RbAuF6 in No. 148 was studied in PBEsol+D3(BJ), where its atomic volume equals 15.2 Å3/atom. Within r2SCAN meta-GGA, Mn5Fe in No. 38 is found to have a lattice parameter a of 3.946 Å, a lattice parameter b of 2.449 Å, a c-axis lattice parameter of 12.80 Å, a volumetric mass density of 8.878 g/cm³ and a mean nearest-neighbour (NN) spacing of 2.424 Å.